Hf4Nb4Mo in I4/mmm, tetragonal / optPBE-vdW / DOS within ~0.2 eV of E_F: 1.482 states/eV per atom
CoPtFe6 in P-6m2, hexagonal / LAK (remark: not the ground state) / DOS within ~0.2 eV of E_F: 0.527 states/eV per atom / near-E_F spin polarization: -54.25 % / largest single-site spin moment (m_max): 3.025 μ_B
ordered AlP0.8Sb0.2 in R3m, rhombohedral, uniaxially strained by +1.5% along [0001] / DFT (PBEsol) / DOS within ~0.2 eV of E_F: 0.071 states/eV per atom / strain-induced change in total energy: 1.938 meV atom⁻¹ / uniaxial stress (tension positive): 1.938 GPa
ZrAu3 in Pmmn, orthorhombic / optB88-vdW / DOS within ~0.2 eV of E_F: 0.525 states/eV per atom
Sc3ZnO in Cmcm / DFT (PBEsol) / DOS within ~0.2 eV of E_F: 0.603 states/eV per atom
MgScIr4 in F-43m, +0.5% uniaxial strain along [111] / r²SCAN+SOC / DOS within ~0.2 eV of E_F: 0.877 states/eV per atom
RuPd3Ir2Si3 in Amm2, orthorhombic, fixed RuPd3Ni2Si3 cell / PBEsol+SOC / DOS within ~0.2 eV of E_F: 0.548 states/eV per atom
YGa in Cmcm, orthorhombic, uniaxially strained by -1% along [100] / DFT (r2SCAN) / DOS within ~0.2 eV of E_F: 0.749 states/eV per atom / average electron speed at the Fermi level: 3.187 10⁵ m/s / strain-induced change in total energy: 0.690 meV atom⁻¹ / uniaxial stress (tension positive): -0.938 GPa